Simulation summary

[RPBE-D3//r²SCAN+rVV10] O2 adsorption on the bare alpha-quartz SiO2(0001) slab capped by siloxane bridges, coverage 0.70 per nm², intact (remark: not checked against measurements): binding energy to the surface (negative if bound) = -0.10 eV
[CCSD(T)-corrected RPA+rSE//r²SCAN+rVV10] acetic acid adsorbed on Si(100)-(2×1), with one H on each dimer atom, coverage 0.85 per nm², intact (remark: not checked against measurements; at best metastable, as a reacted form is lower in r2SCAN+rVV10): binding energy to the surface (negative if bound) = -0.35 eV
[r²SCAN+rVV10] SiH(NMe2)3 adsorbed on fluorinated monoclinic HfO2(001), with 7.6 bridging F per nm², coverage 0.95 per nm², intact (remark: not checked against measurements; partly dissociated, with a bond stretched by over 18%; one of several forms of this termination; the surface is metastable, as it has a lower form): binding energy to the surface (negative if bound) = -1.79 eV
[r²SCAN+rVV10] NH3 adsorbed at the bare (0001) face of α-Al2O3, coverage 0.73 per nm², intact: binding energy to the surface (negative if bound) = -1.83 eV
[optB88-vdW//rev-vdW-DF2] F atom adsorbed on Mo(110) at an I precoverage of 6.2 nm⁻², 1.12 nm² cell (remark: the same calculation in rev-vdW-DF2 missed its lab check on clean surfaces): ΔE_ads (negative for stable adsorption) = -4.89 eV, shift in adsorption energy vs. the clean surface (positive if weaker) = 0.29 eV